Computed values

r²SCAN for the defects, against the other code's G0W0 band edges predicts that bismuth tin oxide (Bi$_{12}$SnO$_{20}$) [I23, no. 197] has a p-type doping limit above the G0W0 VBM of 1.82 eV.

r²SCAN for the defects, against the other code's G0W0 band edges predicts that strontium oxide (SrO$_{2}$) [Immm, no. 71] has a p-type doping limit above the G0W0 VBM of 0.52 eV.

r²SCAN for the defects, against the other code's G0W0 band edges gives orthorhombic perovskite InNdO$_{3}$ a p-type doping limit above the G0W0 VBM of 1.10 eV and an n-type doping limit below the G0W0 CBM of 0.26 eV.

r²SCAN for the defects, against the other code's G0W0 band edges gives rhombohedral LaAlO3 [R-3c] a p-type doping limit above the G0W0 VBM of 1.32 eV and an n-type doping limit below the G0W0 CBM of 0.44 eV.

r²SCAN for the defects, against the other code's G0W0 band edges gives zinc titanium oxide (Zn$_{2}$Ti$_{3}$O$_{8}$) [P6$_{3}$mc, no. 186] a p-type doping limit above the G0W0 VBM of 2.47 eV and an n-type doping limit below the G0W0 CBM of 0.43 eV.

r²SCAN for the defects, against the other code's G0W0 band edges gives ZrSiO4 [I41/amd] a p-type doping limit above the G0W0 VBM of 1.53 eV and an n-type doping limit below the G0W0 CBM of 0.53 eV.

r²SCAN for the defects, against the other code's G0W0 band edges predicts that CdNa$_{2}$SiO$_{4}$ [I-42m, no. 121] has a p-type doping limit above the G0W0 VBM of 2.28 eV and an n-type doping limit below the G0W0 CBM of 0.28 eV.

r²SCAN for the defects, against the other code's G0W0 band edges gives sodium zinc gallium telluride (NaZn$_{2}$GaTe$_{4}$) [I-42m, no. 121] a p-type doping limit above the G0W0 VBM of 1.50 eV and an n-type doping limit below the G0W0 CBM of 0.33 eV.

r²SCAN for the defects, against the other code's G0W0 band edges gives Al$_{2}$ZnGeN$_{4}$ [I-42m, no. 121] a p-type doping limit above the G0W0 VBM of 2.55 eV and an n-type doping limit below the G0W0 CBM of 1.06 eV.

r²SCAN for the defects, against the other code's G0W0 band edges predicts that pyrochlore Sc$_{2}$Ge$_{2}$O$_{7}$ has a p-type doping limit above the G0W0 VBM of 2.02 eV and an n-type doping limit below the G0W0 CBM of 2.03 eV.